AgNiO2, (100) slab, approximately 10 Å thick, indexed in the unit cell of the ordered structure
functional: HSE06 hybrid DFT
remark: doubtful
computed energy band gap: 1.1 eV

Zr2NiZn3 (space group P6_3/mmc)
functional: HISS
computed energy band gap: 0.0 eV

Cu3PtZn (space group C2/c)
functional: r2SCAN-L
computed energy band gap: 0.0 eV

Ti2Si (100) surface (space group I4/mcm), 6.1 Å thick layer
functional: HSE06 hybrid DFT
computed energy band gap: 0.0 eV

Sc3Ru2Co, (110) slab, parent-cubic {110} orientation, thickness of about 9 Å, with replacement of the outermost cobalt by nickel
functional: r2SCAN meta-GGA
computed energy band gap: 0.0 eV

Sc2CS (space group P6_3/mmc)
functional: DFT (PBEsol)
computed energy band gap: 0.0 eV

chalcopyrite ZnSiP2
functional: WC
computed energy band gap: 1.2 eV
experimental value: band gap 2.07 eV (chalcopyrite, pseudodirect)

BaSr2In3 (space group P4/mmm)
functional: v2-sregTM
computed energy band gap: 0.0 eV

Sn3SiO8 (space group P3m1)
functional: HSE12s
computed energy band gap: 4.3 eV

YPd2Zn4 (100) surface (space group P4_2/mnm), 11.0 Å thick layer
functional: HISS
computed energy band gap: 0.0 eV

TiRu3Al2, (010) slab, parent-cubic {110} orientation, thickness of about 13 Å, with replacement of the outermost aluminum by gallium
functional: HSE06 hybrid DFT
computed energy band gap: 0.0 eV

Cs2PbSn2Te4 (010) surface (space group C2/m), 8.8 Å thick layer
functional: HSE06 hybrid DFT
computed energy band gap: 1.5 eV

hexagonal YH3O3 (0001) surface, 8.7 Å thick layer
functional: N12-SX
computed energy band gap: 5.3 eV

Zn2Sn2SiGeO10 (space group C2)
functional: HSE06 hybrid DFT
computed energy band gap: 4.1 eV

Li6NCl3 (space group P-3m1)
functional: HSE06 hybrid DFT
computed energy band gap: 3.3 eV

CdZn3STe3 (space group Pmm2)
functional: HSE06 hybrid DFT
computed energy band gap: 1.9 eV